First-principles data

Cu2TiSe2Te (Imm2, #44), -1.5% biaxial strain in the (001) plane | DFT-LDA | average electron effective mass 0.99 m0